Al(CH3)2_ad on the NiAl(110) facet terminated by both Al and Ni and already bearing CH2CHCH2 at a surface density of 3.2 nm⁻² (cell cross-section 0.94 nm^2) was studied in rev-vdW-DF2, where its minimum adsorbate–surface Al–Ni distance equals 2.44 Å, its shortest bond from adsorbate Al to surface Al equals 2.86 Å, its longest aluminum-carbon bond length in the adsorbate equals 2.02 Å and its longest carbon-hydrogen bond length in the adsorbate equals 1.11 Å.